Simulation summary

| formula | method | remark | formation energy of substitutional Ta on the Mo site (referenced to the elemental solids) [eV] | energy of segregation from the corresponding site 4.0 Å deep to this site (negative if favorable) [eV] |
|---|---|---|---|---|
| stepped Mo(321) with one Mo atom at a depth of 0.7 Å replaced by Ta | RPBE on rescaled rev-vdW-DF2 geometries | the same calculation in rev-vdW-DF2 missed its lab check on pure metals | -0.44 | 0.05 |